Calculated properties

CH2CH2OH on the dmpd-covered Ru(0001) surface (1.3 dmpd nm⁻²), 1.59 nm² cell, dmpd: 2,4-dimethylpentadienyl; rev-vdW-DF2 (remark: this method missed its lab check on clean surfaces; the clean surface's cell may differ in width); change in adsorption energy from the clean surface (positive if weaker) 0.17 eV
I(ads) on Ir(111) with 1.9 C5H4Et(ads) per nm² already present, 1.61 nm² cell; rev-vdW-DF2 (remark: this method missed its lab check on clean surfaces; the clean surface's cell may differ in width); change in adsorption energy from the clean surface (positive if weaker) 0.24 eV
Si2Cl6 adsorbed on Ni/Si-terminated NiSi(111) precovered with 1.9 (EtCp) per nm², 1.54 nm² cell; optB88-vdW//rev-vdW-DF2 (remark: the same calculation in rev-vdW-DF2 missed its lab check on clean surfaces; the clean surface's cell may differ in width); change in adsorption energy from the clean surface (positive if weaker) -0.14 eV
Al(CH3)3 adsorbed on Rh(111) precovered with 2.5 Me-amd per nm², 1.57 nm² cell, Me-amd: N,N'-dimethylacetamidinate; optB88-vdW//rev-vdW-DF2 (remark: the same calculation in rev-vdW-DF2 missed its lab check on clean surfaces; an adsorbed state may be short-lived; the clean surface's cell may differ in width); change in adsorption energy from the clean surface (positive if weaker) 0.60 eV